DFT results

formula; symmetry; system; theory; remark; minimum stable charge q_min [e]
beta-Si3N4; P63/m; Nb on Si's site; r²SCAN with HSE06 band edges; "a charge may not be stable; the carriers may be the host's own; a further charge may be stable; this method missed its lab check"; -4
Si2CN4; Aea2; Rh on C's site; DD-RSH-CAM; "a charge may not be stable; the carriers may be the host's own; a further charge may be stable"; -5
Ga3AlP4; P-43m; Cr on Ga's site, an ordered alloy; DD-RSH-CAM; "a charge may not be stable; this method missed its lab check"; -2
zinc blende Ge0.5Si0.5; F-43m, no. 216; vanadium incorporated on the silicon sublattice; r²SCAN with HSE06 band edges; "a further charge may be stable; this method missed its lab check"; -1
ordered In0.5Al0.5P; P-4m2, no. 115; barium incorporated on the aluminum sublattice (BaAl); HSE06; "a further charge may be stable; not checked against measurements"; -1
paraguanajuatite (Bi2Se3); -; silicon incorporated on the selenium sublattice (SiSe), on the 6c site with 3 Bi neighbours at a mean 2.85 Å; r²SCAN+rVV10 with HSE06 band edges; "a further charge may be stable; a charge may not be stable; this method missed its lab check"; -2
c-BN; -; gold incorporated on the boron sublattice (AuB); DD-RSH-CAM; -; -2
cristobalite-like GeSe2; I-42d, no. 122; fluorine incorporated on the selenium sublattice (FSe); DD-RSH-CAM; "a charge may not be stable; this method missed its lab check"; -3
monoclinic HfO2; P21/c; W on Hf's site; HSE06; "a charge may not be stable; a further charge may be stable"; -4
In3AlAs4; P-43m; K on Al's site, an ordered alloy; r²SCAN+rVV10 with HSE06 band edges; -; -2
zinc blende BAs; -; scandium incorporated on the boron sublattice (ScB); r²SCAN with HSE06 band edges; -; 0.00
MgZnSe2; P-4m2; Rh on Mg's site, an ordered alloy; HSE06; -; -1
cubic La2O3; Ia-3, no. 206; argon interstitial defect (Ar_i); r²SCAN with HSE06 band edges; "the carriers may be the host's own; a lower state may be missing; a further charge may be stable"; -1
ordered AlSb0.5As0.5; P-4m2, no. 115; molybdenum interstitial defect (Mo_i), an ordered alloy; DD-RSH-CAM; "a lower state may be missing; a further charge may be stable; this method missed its lab check"; 0.00
ordered Mg0.25Zn0.75Se; P-43m, no. 215; cobalt incorporated on the magnesium sublattice (CoMg), an ordered alloy; r²SCAN with HSE06 band edges; this method missed its lab check; -1
trigonal Te; -; bromine on a lattice site (BrTe); HSE06; "a charge may not be stable; this method missed its lab check"; -1
zinc blende BP; -; rhodium incorporated on the boron sublattice (RhB); HSE06; -; -1
YAG (Al5Y3O12); -; palladium incorporated on the yttrium sublattice (PdY); HSE06; "the carriers may be the host's own; a charge may not be stable; a further charge may be stable"; -3
Mg3CdTe4; P-43m; interstitial Cl, an ordered alloy; DD-RSH-CAM; "a lower state may be missing; a further charge may be stable; this method missed its lab check"; -1
cuprite (Cu2O); -; rhenium incorporated on the copper sublattice (ReCu); r²SCAN with HSE06 band edges; -; -1
Al7BN8; Cm, no. 8; cobalt incorporated on the boron sublattice (CoB), an ordered alloy; HSE06; "a charge may not be stable; the carriers may be the host's own; this method missed its lab check"; -2
cubic ZnS; -; tantalum interstitial defect (Ta_i); DD-RSH-CAM; "a lower state may be missing; a further charge may be stable; this method missed its lab check"; -1
α-SnO; P4/nmm, no. 129; manganese interstitial defect (Mn_i); HSE06; "a lower state may be missing; this method missed its lab check"; 0.00